DFT results

We ran PET-OMat-S+D3(BJ) (machine-learned potential) on ScCuTe2 (space group P3m1) (+2% uniaxial strain along [11-20]) (remark: without LO-TO splitting) and found that its maximum zone-center phonon frequency (no LO-TO splitting) is 232 cm⁻¹.
We ran MACE-MPA-0 (machine-learned potential) on CdMg3O6Zn2 (space group P3m1) (remark: without LO-TO splitting) and found that its maximum zone-center phonon frequency (no LO-TO splitting) is 561 cm⁻¹.
When IrNiSi (space group F-43m) is calculated with MACE-MPA-0 (machine-learned potential) (remark: without LO-TO splitting), the maximum zone-center phonon frequency (no LO-TO splitting) is 230 cm⁻¹.
We ran r2SCAN+D3(BJ)-ATM on hafnium zirconate (space group I-4m2) (+4.5% shear, axes [110] and [001]) (remark: without LO-TO splitting) and found that its maximum zone-center phonon frequency (no LO-TO splitting) is 640 cm⁻¹.
When alpha-sodium aluminum dioxide (space group R-3m) (-1.2% isotropic strain within the (0001) plane) is calculated with PBE (remark: without LO-TO splitting), the maximum zone-center phonon frequency (no LO-TO splitting) is 667 cm⁻¹.
When Al5P3Sb2 (space group R3m) is calculated with MACE-MPA-0 (machine-learned potential) (remark: without LO-TO splitting), the maximum zone-center phonon frequency (no LO-TO splitting) is 426 cm⁻¹.
When SnF2Br2 (space group Cmmm) (+2.4% biaxial strain in the (010) plane, other dimensions held) is calculated with rVV10 (remark: without LO-TO splitting), the maximum zone-center phonon frequency (no LO-TO splitting) is 310 cm⁻¹.
We ran PET-OMat-S (machine-learned potential) on PdRuSi4 (space group R-3m) (remark: without LO-TO splitting) and found that its maximum zone-center phonon frequency (no LO-TO splitting) is 340 cm⁻¹.
When AuAgAl4 (space group Cccm) is calculated with PET-OMat-S (machine-learned potential) (remark: without LO-TO splitting), the maximum zone-center phonon frequency (no LO-TO splitting) is 272 cm⁻¹.
When Cd2Hg3S3Se2 (space group R3m) is calculated with MACE-MPA-0 (machine-learned potential) (remark: without LO-TO splitting), the maximum zone-center phonon frequency (no LO-TO splitting) is 255 cm⁻¹.
When CsMn2O6Y (space group P-6m2) is calculated with SevenNet-l3i5 (machine-learned potential) (remark: without LO-TO splitting), the maximum zone-center phonon frequency (no LO-TO splitting) is 656 cm⁻¹.
We ran PBE on GaN3ScY (space group P3m1) (remark: without LO-TO splitting) and found that its maximum zone-center phonon frequency (no LO-TO splitting) is 597 cm⁻¹.